Mg2AuGaSe4 [I-42m] was studied in HSE, where its cell volume per atom equals 25 A^3/atom.
Rh2Si [Pnma] was studied in MACE-MPA-0 (machine-learned potential), where its cell volume per atom equals 13 A^3/atom.
Within r²SCAN, HfZr5Ga2O2 [Amm2] is found to have a cell volume per atom of 17 A^3/atom.
Mg4Ga2BiSbN8 [Pm] was studied in GGA-PBEsol, where its cell volume per atom equals 13 A^3/atom.
PbSnMgSe3 [C2] was studied in PET-OMat-S (machine-learned potential), where its cell volume per atom equals 26 A^3/atom.
Fr2ZnCdAs2 [Amm2] was studied in PET-MAD-S 1.6 (machine-learned potential), where its cell volume per atom equals 34 A^3/atom.
Within PET-MAD-S 1.6 (machine-learned potential), B3NPAs [Cm] is found to have a cell volume per atom of 11 A^3/atom.
Within GGA-PBEsol, ScRhGe [Pnma] is found to have a cell volume per atom of 16 A^3/atom.